Computed values

Q: What does a fit to the RPA's screening (on r²SCAN's bands) give for cubic strontium titanate (space group Pm-3m, #221)?
A: The screening wavenumber is 1.44 Å⁻¹.

Q: What does an optimally tuned hybrid (PBE-based) give for Be2PN3 (space group Cmc21, #36)?
A: The calculated E_g,dir − E_g,fund (OT hybrid functional) is 0.15 eV, the tuned short-range exact-exchange mixing parameter is 30.4 % and the position variance ⟨r²⟩ − ⟨r⟩² of the tuning Wannier function is 1.21 Å².

Q: What does DFT (r2SCAN) give for Ti3PdC2 (space group P63/mmc, #194)?
A: The mean atomic volume is 12 Å³ per atom.

Task: estimate the DFT (r2SCAN) result for Co5Ir (space group C2/m, #12).
Answer: shear modulus of elasticity 103 GPa and Young's modulus 266 GPa

Q: What does DFT (r2SCAN) give for Fe13Co3 (space group P4/mmm)?
A: The mean atomic volume is 11 Å³ per atom.

Task: estimate the DFT (r2SCAN) result for Pd5B3 (space group I4/mcm, #140).
Answer: majority-minus-minority spin polarisation of the current 0.00 %, minimum plasma energy ħω_p over all directions 3.21 eV, intraband plasma frequency maximised over crystal directions 3.54 eV, bulk resistivity times mean free path, ρ_0λ 16.4 10⁻¹⁶ Ω m², ρλ figure of merit along the optimum axis 15.6 10⁻¹⁶ Ω m² and resistivity times electron mean free path along the axis where the product is largest 18.3 10⁻¹⁶ Ω m²

Task: estimate the r²SCAN+U result for chromatite (calcium chromate).
Answer: ρ 3.17 g/cm3 and formation energy ΔE_cp relative to the most competing phases -159 meV/atom
In experiments on it, the density is 3.12 g/cm³.

Task: estimate the r²SCAN, quasi-harmonic to first order result for Sc4Se3S (space group R-3m, #166).
Answer: direction-averaged linear expansion coefficient α_L(300 K) computed with the r2SCAN functional 13.0 10⁻⁶/K, mean linear CTE (300–1000 K, r2SCAN) 13.8 10⁻⁶/K, average Grüneisen parameter at 300 K (r2SCAN) 1.74 and thermal pressure coefficient αK_T at 300 K calculated with r²SCAN 3.46 MPa/K